A neutral Te vacancy in Tm2InTe (Cmcm) (Te-rich) was studied in r²SCAN+rVV10, where its E_form equals 4.3 eV.
Within r²SCAN+rVV10, Bi₁₅Te₂₂ (#8) is found to have a ρ_calc of 7.19 g/cm3, a signed distance to the hull of all other phases (positive above) of 67 meV per atom, a cohesive energy of 2.72 eV per atom and a DOS at EF of 0.12 per eV per atom.
Ca4WSb4O13 (P4/m) was studied in r²SCAN+rVV10, with faces that a learned potential relaxed and DFT didn't, where its nanoparticle formation energy ΔEf at a size of 5 nm, using slab models relaxed only with a machine-learned interatomic potential equals -2.215 eV per atom.
NaSr₃LaTi₅O₁₅(001) surface (#121) was studied in r²SCAN, where its γ_surf equals 1.2 J m-2.
magnesium hafnate (MgHfO₃) (#161) (element: O, temperature: 1200, vacancies: 2) was studied in PET-MAD corrected by r²SCAN+U, by classical dynamics, where its log10 O self-diffusivity (or upper limit) in MD simulations with a DFT-corrected force field at T = 1200 K and 2% O-site vacancy concentration equals -7.96 cm²/s, its log O-ion conductivity (or upper bound) at 1200 K with 2% O vacancies equals -2.34 log₁₀ of S/cm and its activation energy of oxygen self-diffusion with 2% vacancies on the oxygen sublattice from molecular dynamics with a DFT-corrected interatomic potential equals 0.55 eV.
CsLa₄AlTiTa₄O₂₀ (#2) was studied in r²SCAN, where its atomic volume equals 15 Å³ per atom.
CdSnF₄ (#15) was studied in PBEsol, where its atomic volume equals 15 Å³ per atom.
Within r²SCAN+U, O3-lithium chromium oxide is found to have a calculated energy gap of 3.5 eV.
Within r²SCAN, Mn₂Co₈Ir₁₀B (#160) is found to have a ΔEf of 0.0 eV per atom.
Within r²SCAN+rVV10, Sc₆GeS₃(103̄) surface (#11) is found to have a WF of 3.2 eV.
Within r²SCAN+rVV10, Ba₇Cu₂Bi (#100) is found to have a ΔEf of -0.2 eV per atom.
Within r²SCAN+rVV10, lithium dichromate (Li₂Cr₂O₇) (#2) is found to have a signed distance to the hull of all other phases (positive above) of 16 meV per atom.